Computed values

Within r2SCAN meta-GGA, trigonal InGaPSb (No. 156) (+4.5% shear strain between [0001] and [1-100]) is found to have an E(ε) − E(0) of 4.480 meV atom⁻¹ and a shearing stress (τ) of 1.165 GPa.
Within r2SCAN meta-GGA, orthorhombic CdZn3Se3Te (No. 25) (+1.2% uniaxial strain along [010]) is found to have an E(ε) − E(0) of 0.760 meV atom⁻¹ and a uniaxial stress (+ tensile, − compressive) of 0.788 GPa.